Computed values

Task: estimate the HSE06+D3(BJ)//r²SCAN+rVV10 result for Cu_2/CH$_{3}$–Si(111) (one CH$_{3}$ on each top-layer Si atom) (lowest form found, unreacted with the surface) (remark: the same calculation in r2SCAN+rVV10 missed its lab check; may include a change of the surface itself).
Answer: cluster binding energy per atom with respect to atoms in vacuum (> 0 if bound) 1.25 eV